1. hexagonal HfMoTe₄ (P-6m2): rev-vdW-DF2 theoretical band gap 0.0 eV
2. Sn5SSe4 (Immm), on the lattice of Ge5SSe4: DFT (PBEsol) theoretical band gap 0.0 eV